Simulation summary

Compound; Space group; Case; Theory; Remark; Volume [Å3/atom]
Ba2YZrO6; C2/m; -; MACE-MPA-0 (machine-learned potential); -; 16.4
defect zincblende Si3P4; -; +1.5% isotropic strain within the (110) plane; PBEsol; -; 18.6
AgIn2PSe2; I-4m2; -0.5% biaxial strain in the (001) plane; HSE06; -; 27.3
ordered Sn0.5Ge0.25Si0.25; P-4m2; -1.5% isotropic strain within the (001) plane; GFN1-xTB (tight binding); -; 27.6
SbFeO3; Pm; -; PBEsol; not the ground state; 13.4
Ti2SiSb3; P-4m2; -; SevenNet-l3i5 (machine-learned potential); -; 19.9
ZrSnPtS4Se2; Cm; -; r²SCAN+rVV10; -; 23.3
Ba3SrAg4S6; Cm; -; PBEsol; -; 24.0